Calculated properties

| crystal | space group | functional | remark | formation energy referenced to the Immm phases of SrRu<sub>2</sub>Ga<sub>5</sub> and CaRu<sub>2</sub>Ga<sub>5</sub> [meV atom⁻¹] |
|---|---|---|---|---|
| Ga<sub>10</sub>Ru<sub>4</sub>CaSr | C2/m, #12 | LDA (VWN) | doubtful: it includes the strain energy of another functional's geometry | -2.178 |